r²SCAN gives As1 P64 V15 in C2 (remark: the magnetic order is undecided) a net moment of 0.0 μB per atom.

r²SCAN predicts that Dy1 Hg1 Rb1 Te3 in Cmcm (remark: 4f moments left out) has a net moment of 0.0 μB per atom.

r2SCAN+U gives Co1 Cu8 O16 Sr7 in P1 a net moment of 0.0 μB per atom.

r²SCAN gives Bi3 Pb1 Pd12 in Pmm2 a net moment of 0.0 μB per atom.

r²SCAN gives B1 Pd5 in P21/c a net moment of 0.0 μB per atom.

r²SCAN gives Cd2 Cu1 Ga1 Te4 in Pmn21 a net moment of 0.0 μB per atom.

GGA-PBEsol gives C4 Ti3 W1 in R-3m a net moment of 0.0 μB per atom.

HSE gives Ag1 Ba1 Ho1 S3 in C2/m (remark: 4f moments left out) a net moment of 0.0 μB per atom.

r²SCAN predicts that Mo1 Ru1 V2 in Fm-3m has a net moment of 0.0 μB per atom.

r²SCAN gives O6 Sr4 Zr1 in R-3c a net moment of 0.0 μB per atom.

r2SCAN0 gives F32 Hg7 Ni1 Rb16 in Pmmm (remark: the magnetic order is undecided) a net moment of 0.0 μB per atom.

HSE06+D3 predicts that Bi1 O4 Sc1 in P2/c has a net moment of 0.0 μB per atom.

r2SCAN0 gives Ba11 Ca1 O16 Sr4 in I4/mmm a net moment of 0.0 μB per atom.

HSEsol gives In1 S3 Y1 in P21/m a net moment of 0.0 μB per atom.

HSE predicts that Ca16 F7 N8 O1 in P-1 (remark: the magnetic order is undecided) has a net moment of 0.0 μB per atom.

r²SCAN predicts that V2RuOs in Fm-3m has a net moment of 0.4 μB per atom.